1. MoO₂* → MoO* + O* on Mo(321) precovered with 16.2 Si/nm², lateral cell area: 1.11 nm²: r²SCAN+rVV10//rev-vdW-DF2 (remark: this method puts whole depositions too far uphill; the surface itself rearranges) ΔE_rxn (species adsorbed separately) 0.08 eV
2. clean (0001) facet of Ru, reaction Hf(OiPr)4 → C12H27HfO4* + H* (by C-H scission; Hf(OiPr)4 = tetraisopropoxohafnium), slab cell with a surface area of 1.57 nm²: r²SCAN+rVV10 (remark: not checked against measurements) reaction energy before product desorption, relative to the separated reactants -3.67 eV
3. a-SiO₂ with an OH site density of 4.1 sites/nm², reaction OH* + pyrrole → NC4H4* + H2O, slab cell with a surface area of 1.45 nm²: optB88-vdW//r²SCAN+rVV10 (remark: not checked against measurements; one patch of a glass that a learned potential made; the slab has a lower form) reaction energy before product desorption, relative to the separated reactants 0.37 eV, net reaction energy with reactants and products at infinite separation 0.52 eV, gaseous product desorption energy 0.15 eV
4. bare monoclinic HfO2(-111), etch step HBr(g) → Br (on 1 Hf) + H (on 1 O) (HBr splitting its H-Br bond, starting over Hf and O), 1.31 nm² cell: RPBE//r²SCAN+rVV10 (remark: not checked against measurements) ΔE_rxn (separated reactants → product) -1.31 eV
5. clean (110) facet of W, reaction HfCl4 → HfCl3* + Cl* at a full inhibitor layer of iodoethane (bound by EtI → C2H4* + I* + ½ H2; 2.7 per nm²), slab cell with a surface area of 1.48 nm²: optB88-vdW//r²SCAN+rVV10 (remark: not checked against measurements; the inhibitors move aside, over an unknown barrier) reaction energy before product desorption, relative to the separated reactants -0.35 eV